Simulation summary

Compound & Symmetry & Case & Method & Remark & Result & observed \\
\hline
Li25Lu6Ir5 intermetallic & P4/mmm, no. 123 & wavelength: 633, thickness: 10 & DFT (r2SCAN) & - & CIELAB b* 17; chroma C* 17; total solar absorptance of a smooth, flat surface 26 %; visible light transmission (VLT) at 10 nm film thickness 60 %; hyperbolic bandwidth 0.00 eV; variation of reflectance R with polarisation at 633 nm 3 points & - \\
LiZr2MoIn2 intermetallic & P4/mmm, no. 123 & - & DFT (r2SCAN) & - & total magnetic moment per atom 0.00 μB/atom & - \\
SbAsO4 & P21/m, no. 11 & - & r2SCAN+rVV10 & - & theoretical density 4.94 g/cm³; energy above the lowest-energy combination of other phases 30 meV atom⁻¹; cohesive energy 4.29 eV per atom & - \\
CePtN (cerium platinum nitride) & P4/nmm, no. 129 & - & a learned potential, harmonic, on a structure that the potential relaxed and DFT didn't & - & wavenumber of the lowest-lying q = 0 optical phonon computed with an ML potential (negative for an unstable mode) 46 cm^-1; highest Γ-point phonon frequency without LO-TO splitting (machine-learning potential) 546 cm^-1; lowest vibrational wavenumber among modes that double the unit cell (machine-learned force field, negative when imaginary) -31 cm^-1; most negative phonon frequency (MLIP, 0 if no imaginary modes) -31 cm^-1; highest phonon wavenumber calculated with a machine-learning force field 670 cm^-1 & - \\
cubic hafnium(IV) nitride & - & carriers: electrons & hybrid DFT (HSE06) & - & smallest principal electron effective mass (HSE06) 0.41 m_0; me* (HSE06, heaviest direction) 0.41 m_0; conduction-band DOS effective mass from HSE06 0.63 m_0; assured conduction-band density of states effective mass at the HSE06 level 0.63 m_0; HSE06 Fermi surface complexity factor for electrons 1.9; assured electron complexity factor (HSE06) 1.9 & - \\
TiNbSe4 & P2/m & - & DFT (r2SCAN) & - & total magnetic moment per atom 0.00 μB/atom & - \\
ZrSnCl2 & P-3m1 & - & r2SCAN+rVV10 & - & cell volume per atom 24.0 A^3/atom & - \\
cinnabar (mercury sulfide) & - & - & r2SCAN, of the electrons alone, at long wavelengths & - & birefringence Δn 0.307; real part of the refractive index 2.766 & size of the birefringence 0.351 (cinnabar, single crystal, at 589 nm), refractive index 2.8 (α (cinnabar, hexagonal)) \\
VO2F & Pc & - & DFT (r2SCAN) & - & total magnetic moment per atom 0.00 μB/atom & - \\
thallium gallium disulfide (TlGaS2) & I-4m2, no. 119 & - & hybrid DFT (HSE06) & - & calculated VBM–CBM gap 1.96 eV & TlGaS2 (C2/c): band gap 2.45 eV (direct) \\
Ba2LuPaO6 (barium lutetium protactinium oxide) & Fm-3m, no. 225 & - & DFT (r2SCAN) & - & theoretical density 7.78 g/cm³; energy above the lowest-energy combination of other phases -44 meV atom⁻¹; cohesive energy 6.81 eV per atom & - \\
sodium hydrogen cyanamide (NaCN2H) & Pbcm, no. 57 & - & r2SCAN, of the electrons alone, at long wavelengths & - & real part of the refractive index 1.574; birefringence Δn 0.290 & - \\
LiLaSi & P4/nmm & - & rev-vdW-DF2 & - & theoretical density 4.32 g/cm³; energy above the lowest-energy combination of other phases 14 meV atom⁻¹; DOS at EF 0.35 per eV per atom & - \\
ThNi2Si2 (thorium nickel silicide) & I4/mmm, no. 139 & - & DFT (r2SCAN) & - & ρph(300 K) along the best-conducting direction (r2SCAN) 11.81 μΩ cm; maximum-to-minimum directional resistivity ratio from the r²SCAN functional 2.02; phonon-limited resistivity at 77 K from the Ziman formula (r2SCAN) 2.79 μΩ cm; r2SCAN phonon-limited TCR at 300 K 0.369 % per K; Drude relaxation time at 300 K (r2SCAN) 12.1 fs; intraband plasma energy at the r2SCAN level 4.76 eV & - \\
LiGaGe-type lithium zinc antimonide & - & - & DFT (r2SCAN) & - & total magnetic moment per atom 0.00 μB/atom & - \\
Li2Be(CN2)2 & I-42d, no. 122 & - & hybrid DFT (HSE06) & - & total magnetic moment per atom 0.00 μB/atom & - \\
In5Sn3 intermetallic & Cmcm, no. 63 & - & DFT (r2SCAN) & - & cell volume per atom 32.0 A^3/atom & - \\
K2Ga2O(BO3)2 & P321, no. 150 & gap: G0W0 & the Bethe-Salpeter equation (on r2SCAN's bands) & - & Bethe-Salpeter binding energy Eb of the first singlet exciton 0.928 eV; splitting between the lowest singlet and the lowest bright exciton 0.000 meV; energy of the first non-dark singlet exciton relative to the lowest singlet 0.000 meV; first bright exciton's total oscillator strength 0.22 per nm³; first bright exciton's oscillator strength in its most strongly absorbed polarisation 0.3 per nm³; singlet–triplet exchange splitting of the lowest exciton 278.1 meV & - \\
Zn2GeSiAs4 & P2221, no. 17 & - & r2SCAN+rVV10 & - & highest hole effective mass in any crystal direction 0.38 m_0; VB1–VB2 splitting at the VBM 0.10 eV; minimum interband spacing to the next-higher band over near-edge electron states 0.00 eV; closest approach in energy of the top valence band to the next lower band around the VBM 0.03 eV; splitting between the spin-up and spin-down conduction band minima 0.00 eV; magnitude of the exchange splitting of the valence band edge 0.00 eV & - \\
WOI3 & Immm, no. 71 & - & DFT (r2SCAN) & - & total magnetic moment per atom 0.00 μB/atom & - \\
monoclinic sodium carbonate & - & - & DFT (r2SCAN) & - & ε_inf 2.27; minimum optical vibrational frequency -56 cm^-1; highest zone-centre vibrational frequency including the LO shift 1569 cm^-1 & - \\
potassium indium tungstate (KInW2O8) & P-3m1, no. 164 & - & DFT (r2SCAN) & - & theoretical density 5.05 g/cm³; energy above the lowest-energy combination of other phases 34 meV atom⁻¹; cohesive energy 5.74 eV per atom & - \\
BaAgH (barium silver hydride) & Cmcm, no. 63 & - & r2SCAN+rVV10 & - & cell volume per atom 24.0 A^3/atom & - \\
Ba3SnS4 (barium tin sulfide) & R3m, no. 160 & - & r2SCAN+rVV10 & - & highest hole effective mass in any crystal direction 0.50 m_0; VB1–VB2 splitting at the VBM 2.15 eV; minimum interband spacing to the next-higher band over near-edge electron states 0.00 eV; closest approach in energy of the top valence band to the next lower band around the VBM 1.97 eV & - \\
LiNi2CrO4 (lithium nickel chromium oxide) & I4/mmm, no. 139 & - & harmonic phonons (r2SCAN+U, with PBEsol+U's Born charges) & - & minimum Γ-point optical phonon frequency using r2SCAN with a Hubbard U correction (imaginary modes negative) 213 cm^-1; max. phonon frequency at q = 0 (r2SCAN+U, without NAC) 514 cm^-1; lowest phonon frequency at cell-doubling wave vectors (r2SCAN+U, negative if imaginary) 136 cm^-1; frequency of the most unstable phonon mode from r²SCAN+U (negative, or 0 if all modes are stable) 0 cm^-1; highest r2SCAN+U phonon frequency 656 cm^-1; average vibrational frequency from r2SCAN with a Hubbard U correction 364 cm^-1 & - \\
InSbS2 & Pc, no. 7 & - & r2SCAN, of the electrons alone, at long wavelengths & - & real part of the refractive index 3.398; birefringence Δn 0.576 & - \\
scandium(III) selenide (Sc2Se3) & C2/m, no. 12 & - & hybrid DFT (HSE06) & - & calculated Eg (direct) 2.16 eV & Sc2Se3 (Fddd): band gap 2.13 eV \\
WS2 & P31m & - & r2SCAN+rVV10 & - & theoretical density 7.41 g/cm³; energy above the lowest-energy combination of other phases 208 meV atom⁻¹; cohesive energy 5.56 eV per atom & WS2 (P63/mmc): cohesive energy 5.78 eV per atom; WS2 (phase not stated): density 7.5 g/cm³ (hexagonal) \\
PrPdCdZn3 intermetallic & R3m, no. 160 & - & DFT (r2SCAN) & 4f levels left out & calculated VBM–CBM gap 0.00 eV & - \\
BaBeS2 (barium beryllium sulfide) & I-4m2, no. 119 & - & r2SCAN+rVV10 with independent particles and HSE06's gap, at long wavelengths & - & independent-particle birefringence Δn in the long-wavelength limit 0.008; zero-frequency IPA refractive index n(0) 2.36 & - \\
barium aluminum tantalate (Ba2AlTaO6) & Fm-3m, no. 225 & - & DFT (r2SCAN) & - & total magnetic moment per atom 0.00 μB/atom & - \\
P8O19 & Pm & - & r2SCAN+rVV10 & - & theoretical density 2.94 g/cm³; energy above the lowest-energy combination of other phases 7 meV atom⁻¹; cohesive energy 5.18 eV per atom & - \\